{"formula": "SiC", "sg": "No. 186", "case": "In substituting for Si at the Si core of an intrinsic (vacancy-type) Frank partial, 4H polytype, b = 1/4[0001], line direction ⟨11-20⟩, fault plane (0001), lowest-energy core found, one defect every 12.3 Å along the line", "xc": "r2SCAN", "distance between indium and its closest atom in the bulk, charge -1 [Å]": 2.12, "Löwdin partial charge of In in the bulk for the -1 charge state [e]": 0.66}